Computed values

| compound | symmetry | system | functional | result |
|---|---|---|---|---|
| BaCuTe2O7 | Ama2 | - | r²SCAN | net magnetic moment μ 0.0 Bohr magnetons per atom |
| CoZnGa(111) | Pmmm | - | r²SCAN | work function 4.4 eV |
| MgBeTe2 | I-42d | - | the RPA on formation and cohesion (on r2SCAN's orbitals) | E_coh (RPA) 3.04 eV atom⁻¹; formation energy in the random phase approximation -0.80 eV atom⁻¹ |
| MgBe2Se3 | Cmc2_1 | - | r2SCAN+rVV10 | crystal density 3.92 g/cc; E_coh per atom 4.03 eV atom⁻¹ |
| Co3TeO6 | C2/c | - | r2SCAN+U | net magnetic moment μ 0.0 Bohr magnetons per atom |
| Zr6CoAl2 | P-62m | - | GGA-PBEsol | net magnetic moment μ 0.0 Bohr magnetons per atom |
| PbMnF6 | Fm-3m | - | r²SCAN | average volume per atom 19 Å3/atom |
| InGeSe3 | P-31m | - | r2SCAN+rVV10 | bulk modulus K 32 GPa |
| MnV2O5 | Cmcm | - | r2SCAN+U | bulk modulus K 106 GPa |
| KBNH5 | P2_1/c | - | HSE06+D3 | theoretical minimum direct energy gap 5.47 eV; crystal density 1.30 g/cc |
| Ca2RhIrO6 | C2/m | double counting: fixed, bands: r2scan, kelvin: 600 | r2SCAN+DMFT at 600 K with a fixed double counting | magnetic-ion share of the DMFT DOS at the gap edge where that share is smaller (0 if gapless or if a wide band sets the gap) 0.00 % |
| Sc4CoNi2 | I4/mmm | - | r²SCAN | bulk modulus K 85 GPa |
| BaNi2As4 | Fddd | - | PBEsol+DMFT at 600 K with a fixed double counting, paramagnetic | theoretical paramagnetic-phase band gap from dynamical mean-field theory 0.0 eV; m*/m_DFT from DMFT 1.24; DMFT electronic specific heat coefficient per formula unit 9.2 mJ/(mol K²); max. local √⟨m_z²⟩ (DMFT) 0.98 μB; max. long-lived local moment mz (DMFT, PM phase) 0.09 μB |
| V-phase Ti4Ni4Si7(411) | - | spin-restricted | r²SCAN | surface energy σ 2.1 J m-2 |
| MgV4O10 | P-1 | - | G0W0@HSE06 | smallest same-spin direct gap from G0W0 on top of HSE06 2.99 eV; energy separation between spin-up and spin-down conduction band minima from one-shot GW on HSE06 0.37 eV; Eg (G0W0/HSE06) 2.89 eV; VBM exchange splitting ΔEex (G₀W₀/HSE06) 1.69 eV |
| TiTaC2 | R-3m | - | r²SCAN | crystal density 9.86 g/cc; energy relative to competing phases 10 meV atom⁻¹; E_coh per atom 7.86 eV atom⁻¹; electronic DOS g(EF) 0.28 per eV per atom |